GeC7 [P-43m], V_C (q = 0) center (next to 4 C), 32-atom cell, Ge-rich by DFT (LDA) (remark: doubtful) => formation energy 3.38 eV
HfTi3Si4 [Pm], neutral Si vacancy (site 3 of 4), 32-atom cell, from the pure elements by optB88-vdW (remark: doubtful: it includes the strain energy of another functional's geometry) => formation energy 2.47 eV
lithium hydrogen sulfide (LiHS) [Pcca], V_S (q = 0) center (site 2 of 2), 48-atom cell, from the pure elements by DFT (PBE) => formation energy 2.31 eV
θ-TaN [P-6m2], neutral Ta vacancy, 36-atom cell, N-rich by DFT (PBE) => formation energy 1.06 eV
PbGe3 [P-4m2], V_Ge (q = 0) center (next to 2 Ge and 2 Pb), 32-atom cell, Ge-rich by DFT (r2SCAN) (remark: doubtful: it includes the strain energy of another functional's geometry) => formation energy 1.44 eV
BiSb3S3Te3, neutral S-on-Te antisite (site 1 of 3) in a sheet, 20-atom cell, from the pure elements by LAK (remark: doubtful: it includes the strain energy of another functional's geometry) => formation energy -0.38 eV
Ti3NbAl2C2 [P3m1], neutral Ti vacancy (site 2 of 3), 32-atom cell, from the pure elements by DFT (PBE) => formation energy 5.65 eV
HfZr2TiO8 [Cmmm], Ti_Zr (q = 0) center, 24-atom cell, from the pure elements by DFT (PBEsol) (remark: doubtful) => formation energy 1.12 eV